First-principles data

| Compound | Symmetry | Case | Theory | Remark | ⁶⁹Ga isotropic hyperfine coupling [MHz] | b(⁶⁹Ga) (axial hf term, A∥ = a + 2b) [MHz] |
|---|---|---|---|---|---|---|
| wurtzite GaN | P63mc, #186 | N monovacancy next to Ga-site Mn, charge +3, spin 2, about Cs symmetry, nucleus: Ga with 4 N at 1.92 to 1.98 Å, 2.97 Å from the atom with the most spin, mean of 2 alike | r2SCAN on HSE06 geometries | the isotropic part lacks core polarization; in a test radical the isotropic part was over 25% off the all-electron value | 13.6 | 1.32 |
| zinc-blende GaAs | F-43m | N on As's site next to interstitial H, charge 0, spin 1/2, about C3v symmetry, nucleus: Ga with 4 As at 2.44 to 2.45 Å, 3.9 Å from the atom with the most spin, mean of 3 alike | DD-PBE0 on HSE06 geometries | the isotropic part lacks core polarization | 127 | 5.37 |
| β-Ga2O3 | C2/m | Be on Ga's site next to interstitial H, charge +1, spin 1/2, on the Ga site with 4 O at a mean 1.84 Å, about C1 symmetry, nucleus: Ga with 4 O at 1.81 to 1.93 Å, 1.93 Å from the atom with the most spin | PBEsol on HSE06 geometries | the isotropic part lacks core polarization | -57.7 | -1.21 |